{"compound": "H diffusion along the Σ5 (001) twist grain boundary in fcc Ir", "method": "r2SCAN", "remark": "this method missed its lab check", "energy difference between substitutional H and the most stable state of H there [eV]": 0.78, "energy of the H interstitial relative to the lowest-energy H configuration there [eV]": 0.00}